DFT results

| formula | symmetry | theory | result |
|---|---|---|---|
| SiSbH (0001) | P-3m1 | r2SCAN+D4 | specific surface energy 0.10 J/m2 |
| BiIn8 | I4/mmm | r2SCAN+rVV10 | volume 26.5 Å3/atom |
| Cs3BS3 | P21/c | HSE06 | calculated E_g (direct) 3.64 eV; calculated E_g^SOC 3.59 eV |
| sodium lanthanum titanate (001) | Cmcm | r2SCAN | specific surface energy 1.19 J/m2 |